Co5Cu [P2/m, #10] was studied in PET-OMat-S (machine-learned potential), where its energy of formation equals 0.08 eV/atom.

RuNiPtAl [F-43m, #216] was studied in RPA@PBEsol (remark: doubtful: it includes the strain energy of another functional's geometry), where its energy of formation equals -0.19 eV/atom.